Computed values

1. orthorhombic ordered WGe$_{0.5}$Si$_{1.5}$ (Cmmm, orthorhombic), P = 7.5 GPa: GGA-PBEsol electronic density of states near the Fermi level (within about 0.4 eV) 0.148 states/eV per atom
2. hexagonal Rh$_5$B$_4$ (P6$_3$/mmc, hexagonal), uniaxial ε_[11$\bar{2}$0] = +2%, ε$_⊥$ = 0: GGA-PBEsol electronic density of states near the Fermi level (within about 0.4 eV) 0.337 states/eV per atom, strain energy per atom 5.048 meV per atom, uniaxial stress (tension positive) 7.569 GPa
3. monoclinic Ni$_3$Sb$_2$PBr (C2, monoclinic), uniaxially strained by +2.25% along [100]: LDA electronic density of states near the Fermi level (within about 0.4 eV) 0.524 states/eV per atom
4. orthorhombic Ni$_3$B (Pnma, orthorhombic), uniaxial ε_[010] = +2.4%, ε$_⊥$ = 0: SCAN electronic density of states near the Fermi level (within about 0.4 eV) 0.864 states/eV per atom